{"compound": "amorphous InGaZnO4 (cooled at 270 K/ps)", "system": "O atom (bonded to 3 Ga at 1.86 to 1.93 Å), defect-free, quenched sample 5", "method": "LAK on r2SCAN geometries", "remark": "such values missed their lab check; a learned potential made the glass", "¹⁷O quadrupolar coupling constant C_Q [MHz]": 6.12}